Calculated properties

a-InGaZnO4 (low density, 4.75 g/cc), Ga atom (bonded to 4 O; 3.74 Å from the defect) at interstitial H (charge -1; as a hydroxyl; nearest metals Zn at 2.4 Å, In at 2.7 Å, In at 2.8 Å, Zn at 2.9 Å and In at 2.9 Å) by r2SCAN meta-GGA (remark: such values missed their lab check; a learned potential made the glass; metals trap two of the electrons, and in HSE06 such forms are almost never as stable as charge +1; includes a lasting rearrangement of the glass) => ⁷¹Ga QCC (C_Q) 8.8 MHz, η (EFG) 0.47